Calculated properties

## slab model of the tetragonal HfO₂ (110) surface (P42/nmc, free-standing, 6 cation layers), indexed with a = 3.6 Å, b = 3.6 Å, c = 5.2 Å, coverage of 2 H₂O per 26 Å² on each surface
r²SCAN+rVV10 results
remark: not checked against measurements; it may have no barrier to the lower form; sensitive to the arrangement of H; only metastable
magnitude of the difference between its faces' vacuum levels: 0.00 eV

## free-standing (110)-oriented anatase TiO₂ film (I41/amd, 12 cation layers thick), with 1 adsorbed H₂O per face in a 25 Å² surface unit cell
r²SCAN on r²SCAN+rVV10 geometries results
remark: not checked against measurements; sensitive to the arrangement of H
magnitude of the difference between its faces' vacuum levels: 0.00 eV

## vacuum-separated Hf₀.₅Zr₀.₅O₂ (010) slab containing 6 cation planes and constructed from the non-centrosymmetric orthorhombic structure (space group Pca2_1), c as the polar axis, Hf layers alternating with Zr layers, each surface carrying 1 adsorbed H₂O per 27 Å²
HSE06 on r²SCAN+rVV10 geometries results
remark: not checked against measurements; sensitive to the arrangement of H
magnitude of the difference between its faces' vacuum levels: 0.01 eV
change in ionisation energy from the bare film (from the bulk band edge, mean of both faces): -0.81 eV

## isolated Al₂O₃(100) slab of 6 cation layers built from the θ phase (C2/m), 2×1 slab supercell, top and bottom each binding 3 H₂O per 33 Å² cell, (hkl) in the 11.8 × 2.9 × 5.6 Å setting
LDA on r²SCAN+rVV10 geometries results
remark: not checked against measurements; some molecules are loosely bound and turn easily; sensitive to the arrangement of H
magnitude of the difference between its faces' vacuum levels: 0.00 eV

## unsupported w-GaN(11-20) film (P6_3mc, 10 cation layers), with 1 adsorbed NH₃ per face in a 29 Å² surface unit cell
r²SCAN on r²SCAN+rVV10 geometries results
remark: not checked against measurements; sensitive to the arrangement of H
magnitude of the difference between its faces' vacuum levels: 0.00 eV

## vacuum-separated ZrO₂ (010) slab containing 6 cation planes and constructed from the non-centrosymmetric orthorhombic structure (space group Pca2_1), bulk P along [001], HF surface density of 1 per 27 Å² on each of the two faces
r²SCAN on r²SCAN+rVV10 geometries results
remark: not checked against measurements; sensitive to the arrangement of H
magnitude of the difference between its faces' vacuum levels: 0.00 eV

## free-standing (100)-cut slab of CaF₂-type CeO₂ (Fm-3m) containing 6 cation planes, with 3 adsorbed H₂O per face in a 29 Å² surface unit cell
LDA on r²SCAN+rVV10 geometries results
remark: not checked against measurements; some molecules are loosely bound and turn easily; sensitive to the arrangement of H
magnitude of the difference between its faces' vacuum levels: 0.29 eV

## freestanding (100)-oriented rutile SnO₂ (P42/mnm) film 6 cation layers thick, 2×1 slab, 2 NH replacing as many O per surface per 30 Å² cell
LDA on r²SCAN+rVV10 geometries results
remark: not checked against measurements; sensitive to the arrangement of H
magnitude of the difference between its faces' vacuum levels: 0.99 eV